| Compound | System | Functional | Remark | Interaction energy (1.3 Å apart) [eV] | Interaction energy (1.4 Å apart) [eV] | Interaction energy (1.5 Å apart) [eV] | Interaction energy (1.6 Å apart) [eV] | Interaction energy (1.8 Å apart) [eV] | Interaction energy (2 Å apart) [eV] |
|---|---|---|---|---|---|---|---|---|---|
| pair of neutral Ge and Mo atoms in vacuum | lowest electronic state found, relative to the separated-atom limit | scalar-relativistic LDA | not checked against measurements | 38.20 | 23.39 | 13.56 | 7.143 | 0.312 | -2.275 |